{"compound": "SiGe", "space_group": "P6₃/mmc, hexagonal", "method": "DFT (LDA)", "remark": "doubtful: it includes the strain energy of another functional's geometry", "energy relative to the zinc blende structure [meV/atom]": 276.1}
{"compound": "W₄ZrSc", "space_group": "F4̄3m, cubic", "system": "-0.75% (111) biaxial strain", "method": "PET-OMAD-S (machine-learned potential)", "lowest optical phonon at the zone centre (negative if imaginary) [cm⁻¹]": 138.7}
{"compound": "trigonal GeSb₄Te₇", "system": "under uniaxial strain of +1.6% in the [11̄00] direction", "method": "DFT (LDA)", "lowest optical phonon at the zone centre (negative if imaginary) [cm⁻¹]": 19.70}
{"compound": "In₄TeN₃", "space_group": "Pm3̄m, cubic", "method": "DFT-PBEsol", "remark": "doubtful: the cell and its end members may not have kept one structure", "energy of mixing from InTe and InN in the Fm-3m structure [meV/atom]": 767.4}